| compound | space group | case | theory | remark | result |
|---|---|---|---|---|---|
| C8H4I2O2 | C2/c | - | DFT (LDA) | - | average volume per atom 13 Å³ per atom |
| Ca5B3O9F | Cm | +6.75% shear strain between [100] and [010] | DFT-PBEsol | doubtful | direction-averaged hole mass mh (harmonic mean) 5.423 m_e |
| K₄Mg₂SnSi | Amm2, no. 38 | - | evGW@r2SCAN | - | calculated band gap 0.7 eV |
| Sb2Si3S9 | P63/m | +2% biaxial strain in the (0001) plane | r2SCAN+D3(BJ) | - | strain perpendicular to the (0001) plane -1.799 % |
| Ne (neon) | Im-3m, no. 229 | - | rVV10 | doubtful: two programs disagree under rVV10 | average volume per atom 17 Å³ per atom |
| BiSbSeTe₂ | C2, no. 5 | - | DFT-PBEsol | - | compression modulus 26 GPa |
| WPt₂S₃Se₃ | Cm, no. 8 | - | rev-vdW-DF2 | - | ΔHf -0.4 eV atom⁻¹ |
| Cd₂ZnWO₆ | P2₁/c, no. 14 | - | hybrid DFT (HSE06) | - | calculated Eg^dir 3.989 eV |